Computed values

CH3C(CH)CH2* → CH3C(CH)CH* + H* step on the (101) face of Al/Cu-terminated θ-CuAl2 by harmonic transition-state theory on rev-vdW-DF2 (remark: this method missed its lab check on barriers; the surface itself rearranges) => log10(kf/s⁻¹) at 200 °C 1.2, log10(kf/s⁻¹) at 300 °C 3.3, log10(kf/s⁻¹) at 400 °C 4.8, log10 of the reverse rate coefficient in s⁻¹ per surface site at 300 °C, for unit coverages of the reacting species 4.8
amorphous oxide with a metal composition of In:Ga:Zn = 1:3:2, Ga atom (neighbours O at 1.82, 1.85, 1.85 and 1.92 Å; nearest metal In at 3.01 Å; 4.56 Å from the defect) at an O vacancy with one H 2.4 Å away (charge 0; as H on metal; the missing O was bonded to 2 In, 1 Ga and 1 Zn; the metals nearest to the vacant site are In at 2.0 Å, In at 2.1 Å, Ga at 2.2 Å, Zn at 2.5 Å and Zn at 3.6 Å) by DFT-r2SCAN (remark: not checked against measurements; a learned potential made the glass; this method's Ga and In couplings were 30 to 70% too small in two measured radicals; the isotropic part lacks core polarization; this form is never the stable one in HSE06) => isotropic hyperfine coupling a_iso of gallium-69 131 MHz, smallest-magnitude principal component of the ⁶⁹Ga HFC tensor 125 MHz, principal ⁶⁹Ga hyperfine coupling constant of intermediate magnitude 125 MHz, principal value of A(⁶⁹Ga) with the largest magnitude 143 MHz
amorphous oxide with a metal composition of In:Ga:Zn = 2:1:3, O atom (bonded to 1 In, 1 Ga and 1 Zn; 3.99 Å from the defect) at interstitial H (charge -1; as H on metal; nearest metals Zn at 1.7 Å, In at 1.9 Å, Zn at 2.9 Å, Zn at 3.4 Å and Ga at 3.5 Å) by HSE06 on r2SCAN geometries (remark: such values missed their lab check; a learned potential made the glass; usually not the lowest form at this charge; includes a lasting rearrangement of the glass) => oxygen-17 quadrupolar coupling C_Q 4.79 MHz
InP (P63mc), wurtzite structure, in shear on (0001) along [2-1-10], other stresses relaxed by DFT-r2SCAN => E_strain at shear strain γ = 21% 92.8 meV per atom, E_strain at shear strain γ = 24.5% 122.6 meV per atom, E_strain at shear strain γ = 28% 154.7 meV per atom, E_strain at shear strain γ = 31.5% 188.0 meV per atom, E_strain at shear strain γ = 33.2% 204.5 meV per atom, E_strain at shear strain γ = 35% 220.6 meV per atom
Ru(0001) with a quarter monolayer of atomic oxygen adsorbed at hcp hollows in a (2×2) arrangement, C atom (bonded to H and 2 C) of intact adsorbed 2,2,6,6-tetramethyl-3,5-heptanedione (enol), surface concentration Γ = 0.57 nm⁻² by r2SCAN on r2SCAN+rVV10 geometries => C Bader charge (ground state) 0.09 e, Q_Bader of C (final state, incl. core-hole charge) -1.29 e, Bader electrons gained by the adsorbate upon core-hole creation (overestimates the charge transfer) 0.65
the aqueous oxidation of the Ge-Ge bond of GeH2(GeH3)-GeH3 (a cluster model of germanium) by HO2⁻, 2 further explicit waters, etchant at 1 mol/L, one-step oxidation by r2SCAN-D4/SMD//B3LYP-D4 (remark: this method missed its lab check; ωB97M-V's barriers for Ge and SiGe are far above those from measured etch rates) => ΔG‡(25 °C, largest rise from reactants or any earlier minimum) 78.3 kJ mol⁻¹, lg(k/s⁻¹) per bond from Eyring theory at 25 °C and c(etchant) = 1 mol/L -0.9
elementary step ZrCl4(ads) + SiI3(ads) → ZrCl3(ads) + SiClI3(ads) on Si-terminated ZrSi2(021) (c < a < b axis setting) by harmonic transition-state theory on r2SCAN+rVV10//rev-vdW-DF2 (remark: the same calculation in rev-vdW-DF2 missed its lab check on barriers; close to its periodic image, so may depend on the cell's size; only an estimate, as no saddle converged; further bonds break past the saddle) => log10 of the forward rate constant in s⁻¹ at 200 °C, per site at unit coverages 0.2, log10 of the forward rate constant in s⁻¹ at 300 °C, per site at unit coverages 2.5, log10 of the forward rate constant in s⁻¹ at 400 °C, per site at unit coverages 4.0, log10 of the reverse rate coefficient in s⁻¹ per surface site at 300 °C, for unit coverages of the reacting species 10.7
clean (010)-oriented β-Ga2O3 slab, reaction Ga* + Hhfac(g) → Ga(hfac)* + H* (on O) at a top Ga atom (originally bonded to 3 O), surface unit cell of 1.37 nm² by rev-vdW-DF2//r2SCAN+rVV10 (remark: not checked against measurements; a state may be metastable; the surface is metastable, as it has a lower form) => reaction energy of ligand uptake -2.89 eV
4H-SiC, complex of Cl at the C position and Ti at the Si position, 4H polytype, charge 0, spin 1/2, on the quasi-cubic site of C and the quasi-cubic site of Si, about Cs symmetry, nucleus: C with 4 Si at 1.87 to 1.89 Å, 4.05 Å from the atom with the most spin, mean of 2 alike by DFT-HSE06 (remark: the ground state is unsure) => isotropic HFCC for ¹³C 11.9 MHz, anisotropic ¹³C HFC A_aniso (A∥ = A_iso + 2A_aniso) 0.96 MHz, N↑ − N↓ in the atom's Voronoi cell 0.009 electrons, l = 0 projected spin population in the atom's PAW sphere 0.002 electrons, net p-electron spin within the atom's projector augmented-wave sphere 0.004 electrons
amorphous oxide with a metal composition of In:Ga:Zn = 10:1:1, O atom (bonded to 3 In and 1 Ga; 2.80 Å from the defect) at an O vacancy (charge 0; the missing O was bonded to 3 In and 1 Ga; nearest metals Ga at 1.5 Å, In at 2.2 Å, In at 2.2 Å, In at 2.8 Å and In at 3.6 Å) by DFT-r2SCAN (remark: not checked against measurements; a learned potential made the glass; the structure isn't a minimum in HSE06; includes a lasting rearrangement of the glass; with the core hole its sign may differ) => O 1s BE shift (initial state only) vs. mean O BE of the defect-free film 0.26 eV, initial-state chemical shift of the O 1s XPS binding energy from the same atom's defect-free value 0.20 eV
gas-phase dissociative electron attachment e⁻ + Ge(hmds)(OH) → Ge(OH) + hmds⁻, hmds: bis(trimethylsilyl)amido by B2GP-PLYP-D3(BJ)//ωB97X-D3(BJ) (remark: not checked against measurements) => 0 K thermochemical threshold energy 1.45 eV
H2* → 2 H* on Ir(211) with 2.2 nm⁻² of preadsorbed hexafluoroacetylacetonate, 1.82 nm² cell, hfac: hexafluoroacetylacetonate by r2SCAN+rVV10//rev-vdW-DF2 (remark: the same calculation in rev-vdW-DF2 missed its lab check on clean surfaces' barriers; the saddle is mainly another motion than the bond's breaking; the clean surface's value is doubtful; the clean surface's cell may differ in width) => transition-state energy relative to that on the clean surface, both referenced to the gas phase -0.37 eV
zinc-blende GaP (F-43m), Pd on Ga's site, net spin 2 μB at charge +1 and 3 μB at charge 0 by DD-r2SCAN (remark: the spin is unsure; such barriers missed their lab check, and real ones can be far lower) => nonradiative hole capture barrier in the Marcus approximation, charge state 0 before capture 0.03 eV
baddeleyite-type HfO2, complex of Mg at the Hf position and Ta at the Hf position, global-minimum configuration found for each charge state by DFT-HSE06 (remark: not checked against measurements) => charge-state transition level (-/2-) referenced to the VBM 5.04 eV, pressure coefficient of the (-1/-2) charge transition level with respect to the valence band edge 20 meV/GPa, pressure derivative of the (-1/-2) level depth below the conduction-band minimum -20 meV/GPa
H-covered GaN(0001) with a 2×2 N-adatom reconstruction, reaction Zn(C2H5)2(g) + H* → ZnC2H5* + C2H6(g) (exchange with a surface group; the molecule's C atom bonds to the surface group's H atom, and the rest of the molecule stays on the surface) at a surface N adatom, surface cell area 1.05 nm² by ωB97M-V//r2SCAN+rVV10 (remark: not checked against measurements; a lower path may exist) => barrier height referenced to the adsorbed state 1.64 eV, apparent activation energy (TS relative to the separated reactants) 0.91 eV, reverse barrier from the adsorbed products 2.15 eV, Ea,overall incl. desorption (largest energy increase from any state to a later one) 1.64 eV
indium gallium oxide (amorphous, 1 In per 5 Ga), O atom (bonded to 3 Ga; to 2 Ga without the defect; 2.30 Å from the defect) at an O vacancy holding one H (charge -1; as H on metal; the missing O was bonded to 3 Ga; nearest metals Ga at 1.6 Å, Ga at 1.8 Å, Ga at 2.5 Å, Ga at 3.4 Å and Ga at 3.6 Å) by LAK on r2SCAN geometries (remark: such values missed their lab check; a learned potential made the glass; metals trap two of the electrons, and in HSE06 such forms are almost never as stable as charge +1) => oxygen-17 quadrupolar coupling C_Q 4.98 MHz